| compound | case | method | remark | minimum Pt–Pt bond length [angstrom] | d_max(Pt–Pt) [angstrom] | surface–adsorbate Pt–Al bond length [angstrom] |
|---|---|---|---|---|---|---|
| bare Pt(111) | surface Pt atom (bonded to 9 Pt, and to Al of the adsorbate; 0.1 Å above the adsorbate-free surface's top heavy atom; one of 2 alike) beside the adsorbed product of the step AlCl3 → AlCl2* + Cl*, coverage 0.94 per nm² | r2SCAN+rVV10 | the program warned about the relaxation's electronic state; the product may have lower forms | 2.71 | 2.87 | 2.42 |